First-principles data

compound & space group & case & method & result \\
\hline
Pd7Al3 & C2/m & -2.4% biaxial strain in the (010) plane & r2SCAN+SOC & calculated band gap 0.00 eV \\
Sn2SeTe & - & two-dimensional (2D) nanosheet & LDA & CBM effective mass 0.08 m_0 \\
Li2CrBr4 & C2/m & -0.8% biaxial strain in the (010) plane & vdW-DF-C09 & calculated band gap 0.31 eV \\
Hf4Pt2In5 intermetallic & P2/m, No. 10 & -2.25% biaxial strain in the (001) plane & PET-OMAD-S (machine-learned potential) & strain energy 5.577 meV per atom; average in-plane stress (σ_xx + σ_yy)/2 (tensile > 0) -2.342 GPa \\